When In2Pu2Br7 [Cmmm] is calculated with r2SCAN+rVV10, the abs(m_spin) on Pu (SOC) is 5.05 μB and the total spin magnetization with SOC is 10.73 μB per formula unit.

We ran r2SCAN meta-GGA on Na2CaGe6O14 [C2] and found that its average Bader volume of Na is 8.9 Å^3, its average Bader volume of Ca is 12.0 Å^3, its average Bader volume of Ge is 7.3 Å^3 and its average Bader volume of O is 14.8 Å^3.

When cubic Cu₅Ti [#216] is calculated with r2SCAN meta-GGA, the single-crystal elastic constant C11 is 234 GPa, the single-crystal elastic constant C12 is 120 GPa and the single-crystal elastic constant C44 is 76.6 GPa.

When MnPt6Cu [Fm-3m] is calculated with r2SCAN meta-GGA, the free-carrier plasma frequency is 5.46 eV, the RMS Fermi velocity is 4.45 ×10⁵ m/s and the ρ0 × λ is 8.00 ×10⁻¹⁶ Ω m².

We ran r2SCAN+U+rVV10 on monoclinic Cl₈CuFe₂Rb [#12] and found that its mean Bader charge on rubidium atoms is 0.89 e, its mean Bader charge on copper atoms is 0.84 e, its mean Bader charge on iron atoms is 1.58 e and its mean Bader charge on chlorine atoms is -0.61 e.

When GaPOSe3 [P1] is calculated with r2SCAN meta-GGA, the CB effective mass me* at 19° from the a* direction is 0.58 m0, the me* (17° from [001]) is 1.1 m0 and the electron effective mass along a direction 23° from [011] is 2.6 m0.

We ran HSE06 hybrid DFT on orthorhombic As₂K₂LiMn [#72] and found that its theoretical energy gap for one spin direction is 2.35 eV.

When Au6InSb [I4/mmm] is calculated with r2SCAN meta-GGA, the single-crystal elastic constant C11 is 140 GPa, the single-crystal elastic constant C12 is 74.1 GPa, the single-crystal elastic constant C13 is 102 GPa, the single-crystal elastic constant C33 is 232 GPa, the single-crystal elastic constant C44 is 16.5 GPa and the single-crystal elastic constant C66 is 9.0 GPa.

When hexagonal Ag₃In₄ [#191] is calculated with r2SCAN meta-GGA, the E_f is 0.03 eV per atom.

When hexagonal AlAuSc [#190] is calculated with r2SCAN meta-GGA, the scandium 3d occupation number per atom is 1.8, the occupied Sc 3d band centre relative to EF is -2.19 eV, the gold 5d occupation number per atom is 9.5, the occupied Au 5d band centre relative to EF is -5.68 eV, the aluminum 3p occupation number per atom is 2.6 and the occupied Al 3p band centre relative to EF is -3.09 eV.

We ran r2SCAN meta-GGA on zinc-blende Sn₀.₅Ge₀.₅ and found that its dip position in the reflection spectrum is 510 nm and its minimum reflectance of the dip is 40 %.

We ran r2SCAN+U shifted to the HSE06 gap on KMnPO3F3 [P21/c] and found that its E_onset (direct absorption, α = 1/μm) is 3.40 eV, its theoretical onset–gap separation (E_onset − E_gap) is 0.07 eV, its E_onset (direct absorption, α = 10/μm) is 3.90 eV, its linear absorption coefficient (direct transitions, 589 nm) is 0.00 per μm and its ideal PCE at 0.5 μm absorber thickness (direct transitions only) is 1.6 %.